First-principles data

AM05 run on C38H40Cl6N6O2S2 in P-1, at 0.5 GPa finished: directionally averaged hole effective mass (harmonic mean) = 0.924 m_0
r2SCAN run on Pb4CdSeTe4 in Imm2 (remark: doubtful) finished: directionally averaged hole effective mass (harmonic mean) = 0.206 m_0
AM05 run on Mo2ZnMgO8 in P2, strained +2.25% in shear between [010] and [001] (remark: doubtful: the differences between the cells may be largely numerical noise or rounding) finished: directionally averaged hole effective mass (harmonic mean) = 2.269 m_0
GLLB-SC run on CH3Cl3Sn in Pnma finished: directionally averaged hole effective mass (harmonic mean) = 1.565 m_0
PBEsol run on PbRb2Sb2 in Ibam (remark: doubtful: the gap is so narrow that the bands may be inverted) finished: directionally averaged hole effective mass (harmonic mean) = 0.783 m_0
LDA run on AlAg2NaF6 in Fm-3m, at 3 GPa finished: directionally averaged hole effective mass (harmonic mean) = 3.362 m_0
PBEsol run on Pb5Ge3O8 in I4mm finished: directionally averaged hole effective mass (harmonic mean) = 1.377 m_0, median ħω of optical transitions = 4.524 eV
PBEsol run on LiZrPtGa in F-43m finished: directionally averaged hole effective mass (harmonic mean) = 0.681 m_0, Hill shear modulus = 70.15 GPa, VRH Young's modulus = 180.9 GPa, elastic tensor component C11 = 195.7 GPa, elastic tensor component C12 = 117.4 GPa
TPSS run on AsS2 in C2/m finished: directionally averaged hole effective mass (harmonic mean) = 0.337 m_0
HSE06 run on rhombohedral KNbO3 in R3m (remark: doubtful) finished: directionally averaged hole effective mass (harmonic mean) = 1.637 m_0
rVV10 run on C22H24O4 in P-1 (remark: doubtful: the cell isn't fully relaxed) finished: directionally averaged hole effective mass (harmonic mean) = 6.903 m_0
r2SCAN run on C4H10N2S4 in P2_1/c (remark: doubtful) finished: directionally averaged hole effective mass (harmonic mean) = 1.322 m_0